DFT results

Within rev-vdW-DF2, the reaction Al(C2H5)I2* → Al(C2H5)I* + I* on Al/Sc-terminated Al3Sc(111) is found to have a stretched Al-I bond length in the TS geometry (bond breaking) of 3.00 Å, a magnitude of the TS imaginary frequency with the slab atoms held fixed of 17 cm-1, a q_Bader(ads) at the TS of -0.77 e and a ZPE difference between transition state and initial state of 0.00 eV.